Calculated properties

Formula, System, Theory, Remark, Result
4H-SiC, "Si-site Be adjacent to interstitial F (Be_Si–F_i), 4H polytype, charge 0, spin 1/2, on the hexagonal site of Si, about Cs symmetry, nucleus: Be with 1 F at 1.52 Å and 2 C at 1.71 Å, part of the defect, 2.46 Å from the atom with the most spin", r²SCAN on HSE06 geometries, -, isotropic hyperfine coupling constant for ⁹Be 2.67 MHz; ⁹Be dipolar HFC constant A_dip (A∥ = A_iso + 2A_dip) -1.08 MHz; quadrupole interaction constant eQV_zz/h for ⁹Be -2.29 MHz; Voronoi spin population of the atom 0.032 electrons
periclase (MgO), "Mg-site Ga adjacent to Mg-site Na (Ga_Mg–Na_Mg), charge -1, spin 1/2, about C2v symmetry, nucleus: Ga with 6 O at 2.08 to 2.29 Å, part of the defect and with the most spin", HSE06, "this charge is never the stable one; the sign means little, as η is near 1", e²qQ/h for ⁶⁹Ga 4.56 MHz; EFG asymmetry parameter η 0.96
amorphous indium gallium zinc oxide with an atomic ratio of In:Ga:Zn = 1:4:1, "Ga atom (bonded to 4 O; 3.60 Å from the defect) at interstitial H (charge +1; as a hydroxyl; nearest metals Ga at 2.3 Å, In at 2.5 Å, In at 2.5 Å, Ga at 2.6 Å and Ga at 2.8 Å)", LAK on r²SCAN geometries, such values missed their lab check; a learned potential made the glass, quadrupole interaction constant C_Q of the ⁷¹Ga nucleus 11.8 MHz
amorphous Ga2O3, "H atom (neighbours Ga at 1.59 Å (which has 4 O); nearest O at 2.40 and 2.61 Å) at an O vacancy holding one H (charge -1; as H on metal; the missing O was bonded to 3 Ga; nearest metals Ga at 1.4 Å, Ga at 1.5 Å, Ga at 2.6 Å, Ga at 2.8 Å and Ga at 3.4 Å)", LAK on r²SCAN geometries, "such values missed their lab check, which had only other elements; a learned potential made the glass; the structure isn't a minimum in HSE06; metals trap two of the electrons", C_Q (e²qQ/h) of ²H 0.069 MHz; EFG asymmetry parameter η 0.07
w-AlN, "Al-site Y (Y_Al), charge +1, spin 1/2, about Cs symmetry, nucleus: N with 3 Al at 1.91 to 1.96 Å and 1 Y at 2.21 Å, with the most spin", HSE06, -, a_iso(¹⁴N) 25.0 MHz; ¹⁴N anisotropic hyperfine constant b (A∥ = a + 2b) 32.5 MHz; ¹⁴N NQCC 4.66 MHz; EFG asymmetry parameter η 0.03; Voronoi spin population of the atom 0.679 electrons; atomic s spin population ρs (PAW sphere) 0.018 electrons
amorphous In-Ga-Zn oxide (In:Ga:Zn = 2:1:3), "Zn atom (bonded to 4 O; to 5 O without the defect; 2.94 Å from the defect) at an O vacancy holding one H (charge -1; as H on metal; the missing O was bonded to 2 In and 2 Zn; nearest metals In at 1.4 Å, In at 2.3 Å, Zn at 2.4 Å, Zn at 3.1 Å and Zn at 3.1 Å)", HSE06 on r²SCAN geometries, "such values missed their lab check; a learned potential made the glass; it may ionize in a larger cell; metals trap two of the electrons, and in HSE06 such forms are almost never as stable as charge +1", ⁶⁷Zn quadrupolar coupling constant C_Q -17.5 MHz
substitutional Cu on the Al site at the Σ5(210)[001] symmetric tilt grain boundary of CsCl-type NiAl, with 1.36 solute atoms per square nanometre, r²SCAN + Landauer transport, this method missed its lab check on pure metals' clean boundaries; may not be converged, increase in resistance-area product over the clean boundary 0.039 fΩ m²; ASR (area-specific resistance) 0.856 fΩ m²; average reflection probability R 46.6 %; area-normalized Landauer conductance 0.5438 ×10¹⁵ S/m²
COOH adsorbed on the Rh(111) surface with 1.9 preadsorbed EtCp ligands per nm², supercell area of 1.57 nm², r²SCAN+rVV10//rev-vdW-DF2, the same calculation in rev-vdW-DF2 missed its lab check on clean surfaces; the slab's lower magnetic state isn't used; the clean surface's cell may differ in width, adsorption energy relative to that on the clean surface (positive = destabilized) -0.03 eV